{"compound": "amorphous MoO3 with 4.1 OH per nm² (a model of molybdenum's native oxide) versus amorphous SiO2 with 4.1 OH per nm²", "system": "initial uptake of MoO2Br2 with no inhibitor, precursor at 10 Pa", "method": "transition-state theory on rev-vdW-DF2//r2SCAN+rVV10 (no better than guessing on published processes)", "remark": "this method missed its lab check on sticking probabilities; first steps on ideal surfaces, not a film's selectivity; one patch of a glass that a learned potential made; the limits are for a further step that takes 1 s or no time; the slab has a lower form; this approach missed its lab check on selectivity; uptake on oxidised Mo is rough", "log₁₀ of uptake rate on oxidized Mo over SiO₂ (lower limit, 250 °C)": -4.0, "log₁₀ of uptake rate on oxidized Mo over SiO₂ (lower limit, 400 °C)": -3.1, "log₁₀ of uptake rate on oxidized Mo over SiO₂ (lower limit, 550 °C)": -2.4, "log10 of the oxidized-Mo/SiO₂ uptake rate ratio, upper limit, at 250 °C": 3.5, "log10 of the oxidized-Mo/SiO₂ uptake rate ratio, upper limit, at 400 °C": 2.8, "log10 of the oxidized-Mo/SiO₂ uptake rate ratio, upper limit, at 550 °C": 2.3}
{"compound": "SiH₃CH₃_ads → CH₃_ads + SiH₃_ads step on the Ru/Si-terminated surface of CsCl-type RuSi(110)", "method": "harmonic transition-state theory on rev-vdW-DF2", "remark": "this method missed its lab check on barriers; it probably has a faster way to split", "lg(k_fwd/s⁻¹) at 200 °C": -1.9, "lg(k_fwd/s⁻¹) at 300 °C": 0.6, "lg(k_fwd/s⁻¹) at 400 °C": 2.4, "common logarithm of the rate constant of the back reaction in s⁻¹ per site, at 300 °C and unit coverages": 6.1, "log10 of the fraction of gas-phase collisions with the surface that lead to reaction at 300 °C": -1.5}
{"compound": "the gas-phase reaction InCl2(NH2) → InCl(NH2) + Cl", "method": "r2SCAN-D4//PBE0-D3(BJ)", "remark": "not checked against measurements", "BDE_298 [kJ/mol]": 367.7}
{"compound": "reaction cyclo[C(CH3)CH2CH2CHCH]* → MeCpH* + H* on Sc/Si-terminated ScSi(010) (axes c < a < b)", "system": "MeCpH: 1-methylcyclopentadiene", "method": "r2SCAN+rVV10//rev-vdW-DF2", "remark": "the same calculation in rev-vdW-DF2 missed its lab check; the program warned about an electronic state; the barrier may be too low, as DFT didn't follow the whole path", "ETS − EIS, with the adsorbed reactant as initial state [eV]": 0.87}
{"compound": "the gas-phase reaction SnH3(OH) → SnH2 + H2O", "method": "ωB97M-V//PBE0-D3(BJ)", "remark": "not checked against measurements", "reaction enthalpy change, ΔH_rxn (298 K) [kJ/mol]": 89.6, "ΔrG (298 K, 1 bar) [kJ/mol]": 51, "ΔrG (500 K, 1 bar) [kJ/mol]": 24, "ΔrG (700 K, 1 bar) [kJ/mol]": -2}
{"compound": "dissociation of adsorbed CH₃C(CH)OH into adsorbed CH₃C(CH)O and H on Ir(211)", "method": "r2SCAN+rVV10//rev-vdW-DF2", "remark": "the same calculation in rev-vdW-DF2 missed its lab check; the barrier may be too low, as DFT didn't follow the whole path", "ETS − EIS, with the adsorbed reactant as initial state [eV]": 0.55}
{"compound": "bare Cu(111) substrate", "system": "ordered monolayer of the alkyne C14H26 (R-C≡CH → RCC* + ½ H2, R = dodecyl), 4.55 molecules per nm², 1 per cell", "method": "rev-vdW-DF2", "remark": "not checked against measurements", "ΔE_rxn per molecule (vs uncoated surface + gas, negative if favourable) [eV]": -1.62, "area-normalized reaction energy with respect to the uncoated substrate and the vapor (negative values favorable) [eV/nm²]": -7.4, "surface work function prior to functionalisation [eV]": 5.06}
{"compound": "entrance-channel complex of the gas-phase IrF₆ + SiH₂Cl₂ → IrClF₅ + SiH₂ClF exchange reaction", "system": "quartet", "method": "ωB97X-D3(BJ)", "r_Ir–F (bond cleaved in the reaction) [Å]": 2.10, "Ir–F Mayer BO (bond cleaved in the reaction)": 0.29, "r_Si–Cl (bond cleaved in the reaction) [Å]": 2.06, "Si–Cl Mayer BO (bond cleaved in the reaction)": 1.06, "r_Ir–Cl (bond formed during the reaction) [Å]": 3.99, "MBO(Ir–Cl) for the bond formed during the reaction": 0.00}
{"compound": "rhombohedral ZnInGaO₄", "space_group": "R3m, rhombohedral", "system": "Be on the Zn site (Be_Zn), ordered model, neutral, 1e20 defects/cm³, averaged over directions", "method": "r2SCAN + T-matrix and Boltzmann transport", "remark": "this method missed its lab check; the real, disordered material conducts heat much less well", "κL (300 K, defect mass perturbation only) [W/m·K]": 23.2, "lattice thermal conductivity at room temperature with defect scattering from force-constant changes only [W/m·K]": 23.0}
{"compound": "NH₃ on fluorinated bixbyite Y₂O₃(111) (9.3 F/nm²)", "system": "coverage 0.52 per nm², intact", "method": "r2SCAN+rVV10", "remark": "one of several forms of this termination", "Bader net charge on the adsorbed molecule or its fragments [e]": 0.07, "vacuum-level change caused by the adsorbate [eV]": -0.42}
{"compound": "clean molybdenum (110) surface", "system": "reaction MoCl5 → MoCl4* + Cl* at a full inhibitor layer of 1,2,4-triazole (bound by triazole → C2H3N3*; 2.6 per nm²), less one molecule per cell,, 1.54 nm² cell, gas at 10 Pa", "method": "transition-state theory on rev-vdW-DF2//r2SCAN+rVV10", "remark": "not checked against measurements; an upper limit; with estimated vibrations", "log10 of the net rate per site in s⁻¹ at 250 °C, ignoring competing reactions": 4.1, "log10 of the net rate per site in s⁻¹ at 400 °C, ignoring competing reactions": 4.1, "log10 of the net rate per site in s⁻¹ at 550 °C, ignoring competing reactions": 4.0}
{"compound": "clean ruthenium (0001) surface", "system": "reaction TiBr4 → TiBr3* + Br*, 1.01 nm² cell, gas at 10 Pa", "method": "transition-state theory on optB88-vdW//r2SCAN+rVV10", "remark": "r2SCAN+rVV10 missed its lab check on sticking probabilities; a higher saddle may lie on the way; other bonds change too", "log10 of the reverse rate constant in s⁻¹ at 250 °C": 10.2}
{"compound": "V3PN", "space_group": "Cmcm", "method": "LAK", "remark": "not checked against measurements", "total Fermi surface area, summed over both spins [Å⁻²]": 25.4, "mean Fermi velocity vF [×10⁵ m/s]": 3.25, "g(EF), electronic density of states per atom at the Fermi level [states/(eV atom)]": 0.586}
{"compound": "Pca2₁ Hf₀.₅Zr₀.₅O₂ with 6.25% Ti on the cation sites", "system": "(001) film at 0% biaxial strain, one quasi-random Hf15Zr15Ti2O64 cell, uniform polarization reversal with oxygen crossing the cation planes, through Pbcm", "method": "DFT-LDA", "remark": "the same calculation in r2SCAN+rVV10 missed its lab check; real films switch at far lower fields", "intrinsic Ec from the steepest slope of the path (forward) [MV/cm]": 15.9, "ideal coercive field from the steepest point of the switching energy profile, backward [MV/cm]": 16.1}
{"compound": "rhombohedral LaAlO₃", "system": "C on the Al site (C_Al)", "method": "r2SCAN meta-GGA", "nearest-neighbour C–O distance, charge state +1 [Å]": 1.29, "off-center distance of the C dopant, charge state +1 [Å]": 0.94, "nearest-neighbour C–O distance, charge state 0 [Å]": 1.39, "off-center distance of the C dopant, charge state 0 [Å]": 0.75, "nearest-neighbour C–O distance, charge state -1 [Å]": 1.31, "off-center distance of the C dopant, charge state -1 [Å]": 1.53}
{"compound": "slab model of the orthorhombic Pca21 HfO₂ (011) surface (free-standing, 8 cation layers)", "system": "polar axis c, 1×2 cell, with 1 × (F⁻ added on the positive face and O replaced by F on the negative face) per 74 Å² cell", "method": "r2SCAN+rVV10", "remark": "not checked against measurements", "mean bond length of F bound to 1 cation (at the polarization's positive face) [Å]": 1.91, "mean Bader charge of F bound to 1 cation (at the polarization's positive face) [e]": -0.70, "average M–O_2c bond length on the positive polar face [Å]": 1.99, "average Bader charge of 2-fold coordinated O on the positive polar surface [e]": -1.25, "average M–O_3c bond length on the positive polar face [Å]": 2.12, "average Bader charge of 3-fold coordinated O on the positive polar surface [e]": -1.31}
{"compound": "alpha-quartz SiO₂", "space_group": "P3₂21, trigonal", "system": "K interstitial defect (Kᵢ), net spin 1 μB at charge 0 and 0 μB at charge -1, in a metastable form at charge -1", "method": "DD-r2SCAN + one-dimensional multiphonon theory with HSE06 coupling", "remark": "one charge is never the lowest (negative U); near or past the s-wave limit, so it only shows fast capture; such values missed their lab check badly, and real capture can be far faster", "direct MPE electron capture cross section at room temperature (initial charge 0) [cm²]": 3.2e-13}
{"compound": "substrate-free Hf₀.₅Zr₀.₅O₂ film 6 cation layers thick, cut parallel to the (001) plane of the monoclinic P21/c crystal", "system": "Hf and Zr in alternate planes, with 2 × (O added as a peroxide) on each face per 27 Å² cell", "method": "HSE06 on r2SCAN+rVV10 geometries", "remark": "not checked against measurements", "surface energy γ (mean of both faces, relative to the crystal and free O2 at 0 K) [J/m^2]": 2.07, "formation energy relative to monoclinic P21/c bulk and gas-phase O₂ at 0 K [meV per cation]": 572.5, "E(parent bulk) − E(monoclinic P21/c bulk) [meV per cation]": 0.1, "peroxide formation energy per added O, referenced to the clean slab and O₂ (negative = exothermic) [eV]": 0.438, "size of the vacuum-level shift from one face to the other [eV]": 0.03, "ionization energy shift with respect to the bare film (referenced to the bulk band edge, average of both faces) [eV]": 1.26}
{"compound": "ZnO", "system": "Ga on the Zn site (Ga_Zn), with the pure elements as reservoirs", "method": "HSE06 hybrid DFT", "remark": "not checked against measurements", "defect formation energy with EF halfway between the VBM and CBM [eV]": -1.84, "equilibrium charge state for a mid-gap Fermi level [e]": 1, "E_form at the VBM (q = +1) [eV]": -3.11}
{"compound": "amorphous In-Ga-Zn oxide (In:Ga:Zn = 1:4:1)", "system": "O atom (bonded to 2 In and 1 Ga; to 2 In and 2 Ga without the defect; 2.42 Å from the defect) at an O vacancy (charge 0; the missing O was bonded to 1 In and 2 Ga; nearest metals Ga at 1.3 Å, Ga at 1.6 Å, In at 2.2 Å, In at 3.4 Å and Ga at 3.4 Å)", "method": "r2SCAN meta-GGA", "remark": "not checked against measurements; a learned potential made the glass; with the core hole its sign may differ", "O 1s binding energy shift without final-state effects, relative to the O average in the defect-free film [eV]": -0.08, "O 1s binding energy shift in the initial-state approximation, relative to the same atom without the defect [eV]": 0.05}
{"compound": "α-Ga2O3", "space_group": "R-3c", "system": "C on Ga's site", "method": "r2SCAN meta-GGA", "nearest-neighbour C–O distance, charge state +1 [Å]": 1.30, "off-center distance of the C dopant, charge state +1 [Å]": 0.82}
{"compound": "SiH₂(OH)–OSiH₃ + HF/H₃O⁺ reaction in water (Si–O cleavage, cluster model of hydrogen silsesquioxane)", "system": "3 further explicit waters, etchant at 1 mol/L, its parts already together, associative path", "method": "ωB97M-V/SMD//B3LYP-D4", "remark": "this method missed its lab check", "electronic part (gas phase) of the Gibbs activation barrier at 25 °C [kJ/mol]": -29.1, "ΔΔG‡_solv (continuum model, 25 °C) [kJ/mol]": 19.3, "ΔZPE term of the free-energy barrier ΔG‡ at 25 °C [kJ/mol]": 12.1, "finite-temperature enthalpy correction to the Gibbs free energy barrier (without ZPVE) at 25 °C [kJ/mol]": -2.5, "entropic component of the activation free energy (−TΔS, 25 °C) [kJ/mol]": 58.5}
{"compound": "gaseous bis(acetylacetonato)zinc (Zn(acac)2)", "system": "C atom (bonded to 3 H and C; one of 4 alike), isolated molecule", "method": "RPBE ΔSCF on r2SCAN+rVV10 geometries", "remark": "its lab check passed, but lacked some of these elements", "C 1s core-electron binding energy (CEBE) relative to vacuum after calibration to a single measured line [eV]": 290.53, "C 1s BE shift from C with 4 bonded H neighbors in CH₄ vapor [eV]": -0.31}
{"compound": "V_O in a-In-Zn-O (In:Zn = 5:1)", "system": "Fermi level at the conduction band minimum, against ½O2", "method": "DD-PBE0", "remark": "a learned potential made the glass; not checked against measurements", "standard deviation among samples of the sum E_f(most stable site) + long-range Em, charge +2 [eV]": 0.28}
{"compound": "the aqueous equilibrium [MnCl(H2O)5]²⁺ ⇌ [MnCl(OH)(H2O)4]⁺ + H⁺", "method": "PBE0-D3(BJ)/SMD//B3LYP-D4 with no outer waters and a literature proton hydration energy", "remark": "the same calculation in ωB97M-V/SMD missed its lab check; the method's mean absolute error on like measurements is 4.1 log units", "acid dissociation constant (pKa) at 25 °C": -5.1}
{"compound": "gaseous BH(CO)", "system": "name: carbonylhydridoboron", "method": "ωB97M-V//ωB97X-D3(BJ)", "B 2p contribution to the orbital from which the electron is removed in vertical ionisation [%]": 44, "O 2p contribution to the orbital from which the electron is removed in vertical ionisation [%]": 24, "C 2p contribution to the orbital from which the electron is removed in vertical ionisation [%]": 21, "fraction of the vertically ionized orbital outside the occupied free-atom shells [%]": 11, "root-mean-square radius of the orbital emptied on vertical ionisation [Å]": 1.5}
{"compound": "bare W(100)", "system": "one impact of a neutral 15 eV He atom, incident along the normal, on a line that passes 1.81 Å from W at the top and 1.89 Å from W at the top, slab at 0 K, depths below the host's highest atom, negative above it", "method": "r2SCAN molecular dynamics", "remark": "one trajectory, not a mean", "Ek(projectile) at t = 16.3 fs [eV]": 6.98, "Ek(projectile) at t = 19.9 fs [eV]": 7.33, "Ek(projectile) at t = 46.5 fs [eV]": 1.98, "Ek(projectile) at t = 56.4 fs [eV]": 1.42, "Ek(projectile) at t = 124.6 fs [eV]": 2.67, "Ek(projectile) at t = 195.7 fs [eV]": 2.13}
{"compound": "hydrogen interstitial defect in amorphous In-Sn-Zn oxide of metal composition In:Sn:Zn = 3:1:2", "system": "145-atom sample no. 1", "method": "r2SCAN + transition-state theory", "remark": "a learned potential made the glass; the activation energy is too high, to judge by measurements", "log₁₀(D / cm² s⁻¹) in charge state +1 at 100 °C": -17.6, "log₁₀(D / cm² s⁻¹) in charge state +1 at 200 °C": -14.5, "log₁₀(D / cm² s⁻¹) in charge state +1 at 300 °C": -12.4, "log₁₀(D / cm² s⁻¹) in charge state +1 at 400 °C": -10.9}
{"compound": "gas-phase dissociation Ga(CH2SiMe3)Cl2⁺ → Ga(CH2SiMe3)Cl + Cl⁺", "method": "ωB97M-V//ωB97X-D3(BJ)", "remark": "not checked against measurements", "dissociation energy (T = 0 K) [eV]": 7.92}
{"compound": "hydroxylated monoclinic ZrO₂(-111) with 4.5×10¹⁴ cm⁻² bridging OH groups", "system": "reaction O-H* + SiH2(NEt2)2 → O-SiH2(NEt2)* + HNEt2 (first ligand exchange), 1.33 nm² cell", "method": "rev-vdW-DF2//r2SCAN+rVV10", "remark": "not checked against measurements; the by-product is still bonded", "reaction energy from separated reactants to adsorbed products, before desorption [eV]": -1.19, "E_des of the gaseous product [eV]": 0.82}
{"compound": "antipolar Hf₀.₅Zr₀.₅O₂ (orthorhombic, Pbca, No. 61) with site occupancies of 3.12% Ga (cation) and 1.56% F (anion)", "system": "stress-free, one quasi-random Zr16Hf15GaO63F cell", "method": "DFT-LDA", "remark": "not checked against measurements", "theoretical energy band gap (counting any defect levels) [eV]": 3.91}
{"compound": "Zn-doped GaN (P63mc, 2.78% of Ga sites substituted, 1.2×10²¹ cm⁻³)", "system": "periodic array of neutral dopants, at the undoped r2SCAN lattice, no spin-orbit coupling", "method": "TASK on r2SCAN geometries", "remark": "not checked against measurements", "unfolded spectral weight at the Fermi level [%]": 64, "Zn contribution to the band at the Fermi level [%]": 8.4, "host band weight on the substitution site before doping (at the Fermi surface) [%]": 0.6}